formula, symmetry, system, functional, remark, result
triclinic Zr2ON2, #1, "C incorporated on the O sublattice, Wyckoff position 1a (0.29, 0.3, 0.82)", r²SCAN with HSE06 band edges, further charges may be stable, "no-phonon line energy for electron trapping by the defect in charge state +3 1.36 eV; relaxation energy for electron capture in charge state +3 0.56 eV; mean phonon energy Eph for capture of an electron by the +3 charge state 103 meV; lower bound on the HR factor for electron capture at charge +3 5.4; classical NMP barrier (e⁻ capture, initial charge state +3) 0.29 eV; free-to-bound emission peak (radiative electron capture, initial q = +3) 0.80 eV"
InP (indium phosphide), -, interstitial Al, DD-RSH-CAM, -, zero-phonon transition energy for hole capture by the q = +2 defect 0.83 eV; Franck-Condon shift dFC for capture of a hole by a center of charge +2 0.17 eV; mean phonon energy of the q → q + 1 hole-capture transition with q = +2 27 meV; lower bound on the HR factor for hole capture at charge +2 6.2; classical NMP hole-capture barrier (initial charge state +2) 0.65 eV; luminescence band maximum for radiative capture of a hole by the defect with charge +2 0.66 eV